Simulation summary

Y2MnS4 [Fd-3m], +1% uniaxial strain along [001]
functional: HSE06
calculated VBM–CBM gap: 1.94 eV

C6H6BrNO [P21, No. 4]
functional: LDA
remark: doubtful: it includes the strain energy of another functional's geometry
enthalpy of formation: -0.23 eV atom⁻¹

Cl6 Pb1 Ra1 [R-3, No. 148]
functional: PET-MAD-S 1.6 (machine-learned potential)
cell volume per atom: 28.8 Å3/atom

Y3ScO6 [R-3], +4.5% uniaxial strain along [0001], other dimensions held
functional: HSE06+BSE
index of refraction at 589 nm (excitons included): 2.059

Ir1 Mn1 Zr1 [Imma, No. 74], +0.75% biaxial strain parallel to (001)
functional: PBEsol
net magnetization: 0.00 μB per atom

Cd3Zn4Te7 [Cm]
functional: r2SCAN
CBM effective mass: 0.10 m₀

α-PbO2-type germanium dioxide, -3% biaxial strain parallel to (010)
functional: HSE06+BSE
index of refraction at 589 nm (excitons included): 1.964
experiment: unstrained GeO2 (amorphous): refractive index 1.607 (at 589 nm)

Ti2NbAl [P4/mmm]
functional: MACE-MPA-0 (machine-learned potential)
remark: without LO-TO splitting
highest phonon wavenumber at q = 0 (without LO–TO splitting): 263 cm^-1